| formula | space group | theory | heat of formation [eV per atom] |
|---|---|---|---|
| Tl2Pb2NpO6 | C2/m | r2SCAN+U | -1.73 |
| Ru3GaAl2 | Cmmm | r2SCAN meta-GGA | -0.59 |
| Zr2Fe2In | Cmmm | r2SCAN meta-GGA | -0.17 |
| Y2Zn3In | Fmmm | r2SCAN meta-GGA | -0.49 |